{"compound": "Sc2CuSe", "space_group": "Cmcm", "method": "TM", "calculated band gap [eV]": 0.00}
{"compound": "CrB-type strontium monogermanide", "space_group": "Cmcm", "system": "(001) slab, 18.6 Å film", "method": "PBEsol", "surface energy [J/m2]": 0.64}